DFT results

Co2Ni2PdSi10 [Imm2] by WC (remark: doubtful: it includes the strain energy of another functional's geometry) -> formation energy referenced to the Immm phases of Co₂Ni₃Si₁₀ and Co₂Pd₃Si₁₀ 8.339 meV per atom